Calculated properties

gaseous NbO(NH2), name: amidooxoniobium | G0W0@ωB97X-D3(BJ)//ωB97X-D3(BJ) (remark: not checked against measurements) | binding energy of the occupied level numbered 7 from the HOMO, degenerate sets counted once 13.6 eV | binding energy of the occupied level numbered 8 from the HOMO, degenerate sets counted once 16.4 eV | binding energy of the occupied level numbered 9 from the HOMO, degenerate sets counted once 25.9 eV | binding energy of the occupied level numbered 10 from the HOMO, degenerate sets counted once 26.6 eV
gaseous GeCl3, name: trichlorogermyl radical | G0W0@ωB97X-D3(BJ)//ωB97X-D3(BJ) (remark: not checked against measurements) | binding energy of the occupied level numbered 7 from the HOMO, degenerate sets counted once 13.6 eV | binding energy of the occupied level numbered 8 from the HOMO, degenerate sets counted once 14.2 eV | binding energy of the occupied level numbered 9 from the HOMO, degenerate sets counted once 14.6 eV | binding energy of the occupied level numbered 10 from the HOMO, degenerate sets counted once 17.7 eV | binding energy of the occupied level numbered 11 from the HOMO, degenerate sets counted once 18.2 eV | binding energy of the occupied level numbered 12 from the HOMO, degenerate sets counted once 25.4 eV
gaseous MoOCl(OMe), name: chloro(methoxo)oxomolybdenum | G0W0@ωB97X-D3(BJ)//ωB97X-D3(BJ) (remark: not checked against measurements) | binding energy of the occupied level numbered 7 from the HOMO, degenerate sets counted once 12.5 eV | binding energy of the occupied level numbered 8 from the HOMO, degenerate sets counted once 12.6 eV | binding energy of the occupied level numbered 9 from the HOMO, degenerate sets counted once 12.6 eV | binding energy of the occupied level numbered 10 from the HOMO, degenerate sets counted once 13.6 eV | binding energy of the occupied level numbered 11 from the HOMO, degenerate sets counted once 14.1 eV | binding energy of the occupied level numbered 12 from the HOMO, degenerate sets counted once 16.2 eV
gaseous WBr, name: tungsten monobromide | G0W0@ωB97X-D3(BJ)//ωB97X-D3(BJ) (remark: not checked against measurements) | binding energy of the occupied level numbered 7 from the HOMO, degenerate sets counted once 12.0 eV | binding energy of the occupied level numbered 8 from the HOMO, degenerate sets counted once 23.1 eV